DFT results

At the WC level, Ti₃Pd₂ [I4/mmm, no. 139] shows a density of states within about 0.2 eV of the Fermi level of 1.186 states/eV per atom.
According to PBEsol, PtRh [Pmmn, no. 59] has a density of states within about 0.2 eV of the Fermi level of 1.647 states/eV per atom, a Drude plasma energy (mean over directions) of 7.685 eV and a resistivity times mean free path, ρλ (mean over directions) of 4.016 10⁻¹⁶ Ω m².
At the LAK level, BaGa2 [Fd-3m] shows a density of states within about 0.2 eV of the Fermi level of 0.552 states/eV per atom.
At the SCAN level, GeSi₄C [Imm2, no. 44] (fixed SnSi₄C cell) shows a density of states within about 0.2 eV of the Fermi level of 0.029 states/eV per atom.